{"compound": "Al5As2NP2", "space_group": "R3m, rhombohedral", "system": "at the lattice parameters of Ga5NP2As2", "method": "r2SCAN", "calculated Eg (direct) [eV]": 0.425}
{"compound": "zirconium tantalum carbide ZrTaC2", "space_group": "P4/mmm, tetragonal", "system": "applied [001]–[110] shear of +4.5%", "method": "PBEsol", "average nearest-neighbor distance [angstrom]": 2.265, "minimum distance from C to its nearest neighbors [angstrom]": 2.265, "longest C–neighbour distance in the first coordination sphere [angstrom]": 2.278}